Calculated properties

Calculations on a neutral O-site vacancy in Li1 Nb1 Ni1 O4 (space group #95) with r2SCAN+U yield a change of the net moment by a vacancy of 0.00 μB.
Calculations on a neutral N-site vacancy in Al3 Ga12 In1 N16 (space group #217) with r2SCAN yield a change of the net moment by a vacancy of 0.87 μB.
With r2SCAN, we obtain for a neutral Y vacancy in Y4Mg3Pt2 (space group P2/m) a change of the net moment by a vacancy of 0.00 μB.
With r2SCAN, we obtain for a neutral O-site vacancy in La9 Ni5 O19 (space group #51) a change of the net moment by a vacancy of 1.86 μB.
With r2SCAN, we obtain for a neutral Pt-site vacancy in Co1 Pt4 (space group #139) a change of the net moment by a vacancy of -0.41 μB.
Calculations on a neutral Ti-site vacancy in Ca1 Fe3 O12 Ti4 (space group #204) with r2SCAN+U yield a change of the net moment by a vacancy of 4 μB.
With r2SCAN, we obtain for a neutral N-site vacancy in Hf1 Mo1 N2 (space group #62) a change of the net moment by a vacancy of 0.00 μB.
Calculations on a neutral O vacancy in CaCu3V4O12 (space group Im-3) with r2SCAN yield a change of the net moment by a vacancy of 2 μB.
With r2SCAN, we obtain for a neutral Sr-site vacancy in Pt2 Sn1 Sr2 (space group #43) a change of the net moment by a vacancy of 0.00 μB.
With r2SCAN, we obtain for a neutral Co-site vacancy in Co1 Fe3 (space group #123) a change of the net moment by a vacancy of -1.64 μB.
Calculations on a neutral Ga-site vacancy in Au1 Ga2 Zr1 (space group #123) with PBEsol yield a change of the net moment by a vacancy of 0.00 μB.
With r2SCAN+rVV10, we obtain for a neutral S vacancy in spinel CdAl2S4 (space group Fd-3m) a change of the net moment by a vacancy of 0.00 μB.
With r2SCAN, we obtain for a neutral Cu vacancy in Cu2ZnSiSe4 (space group Pmn21) a change of the net moment by a vacancy of 0.00 μB.
Calculations on a neutral Cu-site vacancy in Cd1 Cu2 Ge1 S1 Se3 (space group #8) with r2SCAN yield a change of the net moment by a vacancy of 0.00 μB.
Calculations on a neutral O-site vacancy in O4 Sb1 Tl3 (space group #173) with r2SCAN+rVV10 yield a change of the net moment by a vacancy of 0.00 μB.
With r2SCAN, we obtain for a neutral Zr-site vacancy in Cu1 Ge2 Zr2 (space group #12) a change of the net moment by a vacancy of 0.00 μB.
Calculations on a neutral Te-site vacancy in Ag1 Al1 Mg2 Te4 (space group #121) with r2SCAN+rVV10 yield a change of the net moment by a vacancy of 0.00 μB.
With r2SCAN, we obtain for a neutral Cu-site vacancy in Cu1 K2 Se4 Ta1 (space group #70) a change of the net moment by a vacancy of 0.00 μB.
With r2SCAN+rVV10, we obtain for a neutral Al vacancy in GaAlSb2 (space group R3m) a change of the net moment by a vacancy of 0.00 μB.
With r2SCAN, we obtain for a neutral O-site vacancy in Al1 In3 O6 (space group #148) a change of the net moment by a vacancy of 0.00 μB.
With r2SCAN, we obtain for a neutral N vacancy in BaSrV4N8 (space group P-31m) a change of the net moment by a vacancy of 0.93 μB.
Calculations on a neutral Sr-site vacancy in Ag4 Ba1 Sr3 (space group #6) with r2SCAN yield a change of the net moment by a vacancy of 0.00 μB.
Calculations on a neutral Ca-site vacancy in walstromite (BaCa₂Si₃O₉) with r2SCAN yield a change of the net moment by a vacancy of 2 μB.
Calculations on a neutral Al vacancy in Ta2AlC MAX phase (space group P63/mmc) with r2SCAN yield a change of the net moment by a vacancy of 0.00 μB.
Calculations on a neutral Cu-site vacancy in Cu1 K2 Se4 V1 (space group #70) with r2SCAN yield a change of the net moment by a vacancy of 0.00 μB.
With r2SCAN, we obtain for a neutral In-site vacancy in In1 Ir1 Mg1 (space group #47) a change of the net moment by a vacancy of 0.00 μB.
Calculations on a neutral Tm-site vacancy in Cd2 Ru1 Tm2 (space group #139) with r2SCAN (remark: 4f moments left out) yield a change of the net moment by a vacancy of 0.00 μB.
Calculations on a neutral Cu-site vacancy in Ba1 Cu2 Se2 (space group #139) with r2SCAN yield a change of the net moment by a vacancy of 0.00 μB.
With r2SCAN, we obtain for a neutral O vacancy in La3Re2O10 (space group C2/m) a change of the net moment by a vacancy of 0.00 μB.
With r2SCAN+rVV10, we obtain for a neutral Zn vacancy in Ag2CdZn (space group P4/mmm) a change of the net moment by a vacancy of 0.00 μB.
With r2SCAN+rVV10, we obtain for a neutral Te-site vacancy in zinc indium telluride (ZnIn₂Te₄) (space group #82) a change of the net moment by a vacancy of 0.00 μB.
With r2SCAN, we obtain for a neutral O-site vacancy in La2 Mn1 O6 V1 (space group #14) a change of the net moment by a vacancy of 2 μB.